According to r2SCAN+U, Fe8CoZn3O16 (#115) has an rms vibrational amplitude of zinc along a single axis at T = 0 K of 0.040 Å, an rms vibrational amplitude of cobalt along a single axis at T = 0 K of 0.040 Å, an rms vibrational amplitude of iron along a single axis at T = 0 K of 0.039 Å and an rms vibrational amplitude of oxygen along a single axis at T = 0 K of 0.052 Å.
At the r²SCAN level, Hf2CuLaN4 (#63) shows an rms vibrational amplitude of lanthanum along a single axis at T = 0 K of 0.032 Å, an rms vibrational amplitude of copper along a single axis at T = 0 K of 0.040 Å, an rms vibrational amplitude of hafnium along a single axis at T = 0 K of 0.029 Å and an rms vibrational amplitude of nitrogen along a single axis at T = 0 K of 0.054 Å.
At the r²SCAN level, Cr3Cu2GeS8 (#166) shows an rms vibrational amplitude of copper along a single axis at T = 0 K of 0.046 Å, an rms vibrational amplitude of chromium along a single axis at T = 0 K of 0.042 Å, an rms vibrational amplitude of germanium along a single axis at T = 0 K of 0.042 Å and an rms vibrational amplitude of sulfur along a single axis at T = 0 K of 0.047 Å.
According to r²SCAN, LiMgAlF6 (P321) has an rms vibrational amplitude of lithium along a single axis at T = 0 K of 0.086 Å, an rms vibrational amplitude of magnesium along a single axis at T = 0 K of 0.050 Å, an rms vibrational amplitude of aluminum along a single axis at T = 0 K of 0.044 Å and an rms vibrational amplitude of fluorine along a single axis at T = 0 K of 0.058 Å.
According to r²SCAN, AmNa5O6 (#12) has an rms vibrational amplitude of sodium along a single axis at T = 0 K of 0.065 Å, an rms vibrational amplitude of americium along a single axis at T = 0 K of 0.026 Å and an rms vibrational amplitude of oxygen along a single axis at T = 0 K of 0.057 Å.
According to r2SCAN+U+rVV10, CoCs3Cl5 (#140) has an rms vibrational amplitude of cesium along a single axis at T = 0 K of 0.051 Å, an rms vibrational amplitude of cobalt along a single axis at T = 0 K of 0.052 Å and an rms vibrational amplitude of chlorine along a single axis at T = 0 K of 0.070 Å.
At the r²SCAN level, Ir2ZrBa3O9 (#194) shows an rms vibrational amplitude of barium along a single axis at T = 0 K of 0.036 Å, an rms vibrational amplitude of zirconium along a single axis at T = 0 K of 0.031 Å, an rms vibrational amplitude of iridium along a single axis at T = 0 K of 0.025 Å and an rms vibrational amplitude of oxygen along a single axis at T = 0 K of 0.057 Å.
At the r²SCAN level, U2SiO8·2H2O (#70) shows an rms vibrational amplitude of uranium along a single axis at T = 0 K of 0.030 Å, an rms vibrational amplitude of hydrogen along a single axis at T = 0 K of 0.162 Å, an rms vibrational amplitude of silicon along a single axis at T = 0 K of 0.041 Å and an rms vibrational amplitude of oxygen along a single axis at T = 0 K of 0.066 Å.